DFT results

We ran r²SCAN on AuCa₂Zn₅ (Cmcm, No. 63) and found that its closest Zn–Zn contact distance is 2.49 Å, its Au–Zn nearest-neighbor distance is 2.59 Å and its Ca–Zn nearest-neighbor distance is 3.07 Å.

When BiMn₂O₆Sr (Cm, No. 8) is calculated with r²SCAN+U, the Mn–O nearest-neighbor distance is 1.92 Å, the Bi–O nearest-neighbor distance is 2.31 Å and the Sr–O nearest-neighbor distance is 2.55 Å.

We ran r²SCAN+rVV10 on Br₁₆Ca₅Sn₃ (Cm, No. 8) and found that its Ca–Br nearest-neighbor distance is 2.86 Å and its Sn–Br nearest-neighbor distance is 2.94 Å.

We ran r²SCAN+rVV10 on La2Se3 (Pnma) and found that its La–Se nearest-neighbor distance is 3.00 Å.

When AlOZr₆ (R-3, No. 148) is calculated with r²SCAN, the Zr–O nearest-neighbor distance is 2.27 Å and the Zr–Al nearest-neighbor distance is 3.07 Å.

When C₁₆H₁₈O₆ (P-1, No. 2) is calculated with r²SCAN+rVV10, the H–O nearest-neighbor distance is 1.00 Å, the C–H nearest-neighbor distance is 1.08 Å, the C–O nearest-neighbor distance is 1.24 Å and the closest C–C contact distance is 1.37 Å.

When Rh2GeSb (P21/m) is calculated with r²SCAN, the Rh–Ge nearest-neighbor distance is 2.46 Å and the Rh–Sb nearest-neighbor distance is 2.60 Å.

When B₂Fe₂Rh₅Zn (P4/mbm, No. 127) is calculated with r²SCAN, the Rh–B nearest-neighbor distance is 2.10 Å, the Rh–Zn nearest-neighbor distance is 2.53 Å and the Fe–B nearest-neighbor distance is 2.54 Å.

When AgBa₂Ga (P2₁/m, No. 11) is calculated with r²SCAN, the Ag–Ga nearest-neighbor distance is 2.69 Å and the Ba–Ag nearest-neighbor distance is 3.34 Å.

When AgCaSi (P-6m2, No. 187) is calculated with r²SCAN, the Ag–Si nearest-neighbor distance is 2.60 Å, the Ca–Si nearest-neighbor distance is 2.93 Å and the Ca–Ag nearest-neighbor distance is 3.14 Å.

When Er₅Sb₃ (P6₃/mcm, No. 193) is calculated with r²SCAN+rVV10, the Er–Sb nearest-neighbor distance is 3.00 Å and the closest Er–Er contact distance is 3.09 Å.

When ErPm₃S₈Tl₄ (R-3m, No. 166) is calculated with r²SCAN+rVV10, the Er–S nearest-neighbor distance is 2.74 Å, the Pm–S nearest-neighbor distance is 2.81 Å and the Tl–S nearest-neighbor distance is 3.21 Å.